DFT results

DFT-HSE06 run on Al2GaInN4 (R3m, No. 160), -2.4% (0001) biaxial strain finished: theoretical minimum direct band gap = 2.062 eV
PET-OMAD-S (machine-learned potential) run on GaInN2 (P3m1, No. 156), uniaxial [0001] strain of -2% finished: E(ε) − E(0) = 4.271 meV atom⁻¹, uniaxial stress σ (positive in tension) = -4.975 GPa
DFT-PBEsol run on AgKH2F4 (I422, No. 97) (remark: doubtful) finished: hole eff. mass (directional harmonic avg.) = 3.499 m0
DFT-HSE06 run on GaInPAs (P3m1, No. 156), -1.6% (10-10) biaxial strain finished: volume = 23.8 Å³/atom
AM05 run on SnAgPdZr (F-43m, No. 216) finished: density of electronic states g(E) within roughly 0.2 eV on either side of the Fermi level = 0.377 states/eV per atom, ⟨v_F⟩ = 6.169 10⁵ m/s
LDA+U run on CaAg2GaGe (I4mm), on the lattice of SrAg2GaGe finished: density of electronic states g(E) within roughly 0.2 eV on either side of the Fermi level = 0.404 states/eV per atom
PET-OMat-S (machine-learned potential) run on GaAsTe2 (R-3m) finished: Voigt–Reuss–Hill shear modulus = 25.79 GPa, aggregate Young's modulus Y (VRH) = 65.13 GPa, elastic stiffness coefficient c11 = 86.44 GPa, elastic stiffness coefficient c12 = 24.74 GPa, elastic stiffness coefficient c13 = 35.11 GPa, elastic stiffness coefficient c33 = 54.78 GPa
DFT-r2SCAN run on SnZnZrAg (Pmmm, No. 47), lattice fixed to that of MgZrZnSn finished: average nearest-neighbor distance = 2.992 Å, ⟨d_NN⟩ (Ag site, 12-fold coordination) = 3.025 Å
DFT-HSE06 run on Pt2Ir3La (P6/mmm, No. 191) (remark: without LO-TO splitting) finished: highest phonon wavenumber at q = 0 (without LO–TO splitting) = 206 cm⁻¹
DFT-PBEsol run on Mo2W3C5 (P-6m2, No. 187) finished: elastic stiffness coefficient c33 = 954.5 GPa, elastic stiffness coefficient c44 = 303.2 GPa, isotropic Poisson ratio (VRH) = 0.207, polycrystalline P-wave velocity = 7.719 km s⁻¹, polycrystalline transverse sound velocity = 4.691 km s⁻¹, θ_D from elastic constants = 710.6 K
LAK run on AuTaHf (P4/nmm, No. 129) finished: ΔH_f = -0.31 eV per atom
DFT-r2SCAN run on AlPd8 (I4/mmm, No. 139) finished: lowest Γ-point phonon frequency excluding acoustic modes (imaginary reported as negative) = 103.8 cm⁻¹
MACE-MPA-0 (machine-learned potential) run on Mo6B3C (Amm2, No. 38) finished: ΔH_f = -0.20 eV per atom
DFT-PBEsol run on GaMg7 (Fm-3m, No. 225) finished: volume = 21.5 Å³/atom
v2-sregTM run on β-HfBaP2O8, +1.5% (0001) biaxial strain finished: theoretical E_g = 4.47 eV
PBE0+SOC run on Mg2Cd2ZnS5 (Cm) finished: volume = 23.1 Å³/atom
DFT-HSE06 run on Heusler AlPd2Zr finished: volume = 16.5 Å³/atom
DFT-r2SCAN run on WN2 (P-6m2), +1.2% biaxial strain in the (10-10) plane finished: lowest Γ-point phonon frequency excluding acoustic modes (imaginary reported as negative) = 545.3 cm⁻¹, relative permittivity ε_r (electronic contribution, averaged over directions) = 13.53, n_∞ (orientational average) = 3.679
r2SCAN+rVV10+SOC run on CdCaK2Sb2 (P-4m2, No. 115) finished: effective mass of electrons = 0.14 m0
PET-OMat-S (machine-learned potential) run on GaInAuCa (C2/m, No. 12) finished: ΔH_f = -0.57 eV per atom
DFT-PBEsol run on InSc4SiC2 (P-6m2, No. 187) finished: lowest Γ-point phonon frequency excluding acoustic modes (imaginary reported as negative) = 62.77 cm⁻¹
DFT-HSE06 run on CdHBr (P1, No. 1) finished: theoretical E_g = 2.72 eV
AM05 run on TaMo2 (Fd-3m) finished: volume = 16.5 Å³/atom
evGW@r2SCAN run on Al4GaP2As3 (Imm2, No. 44) finished: theoretical minimum direct band gap = 2.305 eV